Simulation summary

GGA-PBEsol run on polar orthorhombic (Pca21) ZrO₂ with Ce on 6.25% of the cation sites, (111) film, +2% biaxial strain, Zr₃₀Ce₂O₆₄ SQS cell, homogeneous polarization switching via the tetragonal phase (remark: not checked against measurements; the tetragonal structure is distorted) finished: switching barrier = 22.5 meV per formula unit, energy of the reversed state relative to the start, with the dopants left in place = -2.6 meV per formula unit, spontaneous polarization (half the charge switched along c) = 45.6 μC/cm²